Calculated properties

r2SCAN run on hexagonal zinc oxide ZnO (P6_3mc) finished: formation energy per atom = -1.63 eV/atom; vs expt.: ZnO (zincite, P63mc): formation enthalpy -348.3 kJ/mol (298 K)
r2SCAN run on LaPt4Cu (P-6m2) finished: volume = 18.1 Å³ per atom